DFT results

With PBE+rVV10L, we obtain for the (111) bcc Fe surface in No. 229 (5.6 Å slab) a DOS within ~0.2 eV of E_F of 1.466 states/eV per atom, a spin polarization ratio near the Fermi energy of -10.35 % and a largest atomic spin magnetic moment of 2.784 μB.
Calculations on the (001) BaPtSi surface in No. 198 (6.6 Å slab) with DFT (PBE) yield a DOS within ~0.2 eV of E_F of 0.419 states/eV per atom.